DFT results

Formula, Symmetry, Case, Method, Remark, Result, expt.
RbTl3La2In2O8, C2/m, -, DFT-PBEsol, -, ΔEf -1.80 eV atom⁻¹, -
BaNiGe, -, "(001) thin film, about 8 Å thick (on the ordered crystal's own axes)", DFT (r2SCAN), -, N(E) within ~0.2 eV of EF 0.769 states/eV per atom, -
Sn4CdHg3S8, P-3m1, -, DFT-PBEsol, -, ΔEf -0.25 eV atom⁻¹, -
Co5Ni2, C2/m, "(001) face, 10.8 Å film", DFT-PBEsol, -, theoretical band gap 0.00 eV, -
Sr2Zn4GeSi3, P-4m2, "In substituting for Si (4-fold site), 1 in 12", PET-OMat-S (machine-learned potential), -, ΔE_sub -0.17 eV, -
LiNbO3-type zinc metatitanate, R3c, "substitutional phosphorus impurity at the oxygen site (PO), 1 in 24", DFT-PBEsol, -, theoretical energy gap between occupied and unoccupied states 0.428 eV, -
MgCd2Te2Se, P1, -, PET-OMat-S (machine-learned potential), -, ΔEf -0.67 eV atom⁻¹, -
LiSrBi, Pnma, "(100) face, 4.0 Å film", DFT (r2SCAN), -, electron affinity 1.66 eV, -
Sr2Pt3Sn, R-3m, "substitutional sodium impurity at the strontium site (NaSr), 1 in 8", PET-OMat-S (machine-learned potential), -, ΔE_sub 0.88 eV, -
Pt4AuCu, P4/mmm, "(110) surface, 5.9 Å film", DFT (r2SCAN), -, N(E) within ~0.2 eV of EF 1.069 states/eV per atom, -
Y3Rh2AuZn3, P31m, "neutral zinc vacancy (VZn), 27-atom cell", DFT (LDA), -, N(E) within ~0.4 eV of EF 0.587 states/eV per atom, -
La2GeI2, P-3m1, "sheet, 1 layer", rVV10, -, electron effective mass m* 0.25 m_e, -
Ca3InN3, P6_3/m, "neutral indium vacancy (VIn), 28-atom cell", DFT (r2SCAN), doubtful, largest single-site spin moment (m_max) 0.785 Bohr magnetons, -
NaBC, P6_3/mmc, -, hybrid DFT (HSE06), -, theoretical largest eigenvalue gap in the neighborhood of the Fermi level 1.835 eV; theoretical energy gap between occupied and unoccupied states 1.835 eV, -
L12 Fe3Ga, Pm-3m, "substitutional beryllium impurity at the iron site (BeFe), 8.33% Be", DFT-PBEsol, -, lattice parameter a 3.577 Å; average distance from the impurity site to the 12 nearest atoms 2.513 Å; change in average atomic volume -1.758 %, -
Y6Bi3TeSe2, C2/m, -, BEEF-vdW, -, N(E) within ~0.4 eV of EF 0.446 states/eV per atom, -
MnFe2Co4Pd2, P3m1, "substitutional gallium impurity at the cobalt site (GaCo) (next to 9 Co and 3 Pd), 25% Ga", mBEEF, -, N(E) within ~0.4 eV of EF 0.665 states/eV per atom; spin polarization around the Fermi energy -44.83 %; net magnetic moment of the simulation cell (spin only) 15 Bohr magnetons; largest single-site spin moment (m_max) 3.354 Bohr magnetons, -
YSc2InN4, P2/m, -, DFT-PBEsol, doubtful, mean electronic dielectric constant ε∞ 10.44; zero-frequency electronic refractive index (directional average) 3.231, -
SnBiSe3, P2_1/m, -, WC, -, N(E) within ~0.2 eV of EF 0.388 states/eV per atom, -
RbScTl2I6, R3, "neutral iodine vacancy (VI) (site 2 of 2), 30-atom cell", HLE17, -, net magnetic moment of the simulation cell (spin only) 1 Bohr magnetons; largest single-site spin moment (m_max) 0.562 Bohr magnetons, -
ZnInF5, C2/c, "substitutional selenium impurity at the fluorine site (SeF) (site 1 of 3), 1 in 20", r²SCAN+D3(BJ)-ATM, -, net magnetic moment of the simulation cell (spin only) 1 Bohr magnetons; largest single-site spin moment (m_max) 0.609 Bohr magnetons, -
CsNa2F3, Immm, "(010) face, 4.6 Å film", SOGGA, -, valence band maximum below the vacuum level 6.24 eV, -
omega-phase titanium, -, "(10-11) face, 20.5 Å film", DFT (r2SCAN), -, work function φ 4.01 eV, Ti (P63/mmc): work function = 4.3 eV (approximate value)
NiAu3As8, R-3, -, DFT (r2SCAN), -, N(E) within ~0.4 eV of EF 0.409 states/eV per atom, -
W3Ag, Pm-3m, "substitutional vanadium impurity at the tungsten site, 1 in 24", optB88-vdW, -, N(E) within ~0.4 eV of EF 0.638 states/eV per atom, -
TiCoAl2, P4/mmm, "neutral Al vacancy, 32-atom cell", hybrid DFT (HSE06), -, N(E) within ~0.4 eV of EF 0.471 states/eV per atom, -
MnNi2Al4, R-3m, "Ag substituting for Ni, 1 in 8", DFT (LDA), doubtful: it includes the strain energy of another functional's geometry, ΔE_sub 1.40 eV, -
Pt3Ni5, P4/mmm, "(110) face, 7.5 Å film", DFT-PBEsol, -, net spin moment 0.52 Bohr magnetons per atom, -
FeAlSi, I4mm, "neutral Fe-on-Al antisite, 27-atom cell, from the pure elements", OFR2, doubtful: it includes the strain energy of another functional's geometry, E_f 0.30 eV, -
Hf2Ta2SSe7, P3m1, "Nb substituting for Ta (next to 3 S and 3 Se), 1 in 6", rVV10, -, N(E) within ~0.4 eV of EF 0.391 states/eV per atom, -
Ba2AlTe4, P2_1/m, "neutral tellurium vacancy (VTe) (site 2 of 3), 28-atom cell, from the pure elements", hybrid DFT (HSE06), doubtful: it includes the strain energy of another functional's geometry, E_f 2.39 eV, -
In4N2AsSb, Pmm2, "substitutional tellurium impurity at the arsenic site (TeAs), 1 in 4", DFT-PBEsol, -, N(E) within ~0.4 eV of EF 0.267 states/eV per atom, -